First-principles data

r2SCAN predicts that CaC2-type barium peroxide has a calculated band gap of 2.7 eV.